Calculated properties

Q: What does r2SCAN+rVV10 give for CpH adsorbed on Ru(0001), with a quarter layer of O in hcp hollows (2×2) (0.99 intact molecules per nm²) (remark: a bond of the surface opens)?
A: The net Bader charge on the adsorbate is 0.26 e and the work function change on adsorption is -0.91 eV.

Task: estimate the rev-vdW-DF2 result for PFO on Rh(111).
Answer: net Bader charge on the adsorbate -0.16 e, work function change on adsorption (one adsorbate per 1.01 nm²) 0.35 eV and highest harmonic wavenumber of the adsorbate 974 cm-1